Simulation summary

1. Li3LaSe3 [R-3]: DFT-r2SCAN shear modulus 22.9 GPa, Young's modulus 56.9 GPa, Poisson ratio 0.24, density 3.90 g/cm³, hydrostatic bulk modulus 36.8 GPa, universal anisotropy index 0.23
2. CaZn$_{12}$ [I4/mmm, No. 139]: DFT-r2SCAN shear modulus 47.1 GPa, Young's modulus 119 GPa, Poisson ratio 0.26, density 6.86 g/cm³, hydrostatic bulk modulus 81.5 GPa, universal anisotropy index 0.22
3. Ba2Ca2Sb2S [I4/mmm]: r2SCAN+rVV10 shear modulus 25.8 GPa, Young's modulus 63.4 GPa, Poisson ratio 0.23, density 4.28 g/cm³, hydrostatic bulk modulus 39.0 GPa, universal anisotropy index 0.77
4. CaTiV(PO$_{4}$)$_{3}$ [Cc, No. 9]: r2SCAN+U shear modulus 59.5 GPa, Young's modulus 156 GPa, Poisson ratio 0.31, density 3.05 g/cm³, hydrostatic bulk modulus 136 GPa, universal anisotropy index 0.06
5. Mg7Pd2Zn [P3m1]: DFT-r2SCAN shear modulus 22.9 GPa, Young's modulus 60.3 GPa, Poisson ratio 0.32, density 3.72 g/cm³, hydrostatic bulk modulus 55.3 GPa, universal anisotropy index 0.19
6. MnIr$_{4}$Ga$_{3}$ [Pmmm, No. 47]: DFT-r2SCAN shear modulus 96.8 GPa, Young's modulus 256 GPa, Poisson ratio 0.32, density 15.5 g/cm³, hydrostatic bulk modulus 240 GPa, universal anisotropy index 0.19
7. Nb21S8 [I4/m]: DFT-r2SCAN shear modulus 82.5 GPa, Young's modulus 216 GPa, Poisson ratio 0.31, density 7.67 g/cm³, hydrostatic bulk modulus 192 GPa, universal anisotropy index 0.08
8. Cu4CrS4 [I-42m]: DFT-r2SCAN shear modulus 32.3 GPa, Young's modulus 85.6 GPa, Poisson ratio 0.33, density 4.76 g/cm³, hydrostatic bulk modulus 81.5 GPa, universal anisotropy index 0.46
9. Rh2Pt3Cu [P4/mmm]: DFT-r2SCAN shear modulus 99.3 GPa, Young's modulus 262 GPa, Poisson ratio 0.32, density 16.6 g/cm³, hydrostatic bulk modulus 244 GPa, universal anisotropy index 0.35
10. TaAlB [Cmcm, No. 63]: DFT-r2SCAN shear modulus 140 GPa, Young's modulus 344 GPa, Poisson ratio 0.22, density 9.73 g/cm³, hydrostatic bulk modulus 206 GPa, universal anisotropy index 0.84
11. Mn2PS6 [P-31m]: r2SCAN+rVV10 shear modulus 30.9 GPa, Young's modulus 74.9 GPa, Poisson ratio 0.21, density 3.42 g/cm³, hydrostatic bulk modulus 29.3 GPa, universal anisotropy index 7.7
12. ZnPdPt$_{2}$O$_{6}$ [Cmmm, No. 65]: DFT-r2SCAN shear modulus 60.1 GPa, Young's modulus 165 GPa, Poisson ratio 0.37, density 9.80 g/cm³, hydrostatic bulk modulus 216 GPa, universal anisotropy index 5.4